[RPBE on r²SCAN+rVV10 geometries] a shorted capacitor of polar (Pca21) Hf0.5Zr0.5O2 (111) between Pt(111) electrodes, 6 cation planes thick, ordered alloy, fcc Pt strained to fit the film, abrupt single-domain model, polarization counted from cubic fluorite, polarized from bottom to top, with one O vacancy just above cation plane 1 from the bottom (by its place in the cubic fluorite), on a site that is threefold in the bulk, one per 45 Å², neutral cell (remark: not checked against measurements; an electrode reconstructed; the vacancy moved to another sort of site, and these values are for that one; includes a slide or shear of the stack): uncorrected E_form per vacancy with μ set by O2 at 0 K = 2.00 eV
[LDA on r²SCAN+rVV10 geometries] (0001)-oriented wurtzite Al0.67Sc0.33N between shorted (111)-oriented platinum electrodes, 8 cation planes thick, ordered alloy with zigzag chains of the rarer cation, fcc Pt strained to fit the film, abrupt single-domain model, polarized from bottom to top, with one N vacancy in the layer of cation plane 5 from the bottom, one per 55 Å², neutral cell (remark: not checked against measurements): uncorrected E_form per vacancy with μ set by N2 at 0 K = 3.98 eV